First-principles data

Calculations on Al2YSi2 (P-3m1) (under 8 GPa) with optB88-vdW (remark: without LO-TO splitting) yield a highest Γ-point phonon frequency of 416 cm^-1.
With PET-MAD-S 1.6 (machine-learned potential), we obtain for InBSb2 (P-4m2) (remark: without LO-TO splitting) a highest Γ-point phonon frequency of 509 cm^-1.
With PET-OMat-S (machine-learned potential), we obtain for Zn2La (P6/mmm) (remark: without LO-TO splitting) a highest Γ-point phonon frequency of 159 cm^-1.
With PET-MAD-S 1.6 (machine-learned potential), we obtain for AuLuPF (R3m) (remark: without LO-TO splitting) a highest Γ-point phonon frequency of 349 cm^-1.
With r2SCAN, we obtain for rock-salt ZrC (Fm-3m) (remark: without LO-TO splitting) a highest Γ-point phonon frequency of 404 cm^-1. In the lab, ZrC (Fm-3m) shows a zone-centre TO phonon of 13 THz (zone-centre optical mode, TO and LO not distinguished).
Calculations on TaPb2BiO6 (Fm-3m) with PET-OMat-S (machine-learned potential) (remark: without LO-TO splitting) yield a highest Γ-point phonon frequency of 793 cm^-1.
With PET-OMat-S (machine-learned potential), we obtain for SrAu5 (P6/mmm) (+1.5% uniaxial strain along [0001], other dimensions held) (remark: without LO-TO splitting) a highest Γ-point phonon frequency of 156 cm^-1.
Calculations on W3NbS7Se (Pm) with GFN1-xTB (tight binding) (remark: without LO-TO splitting) yield a highest Γ-point phonon frequency of 430 cm^-1.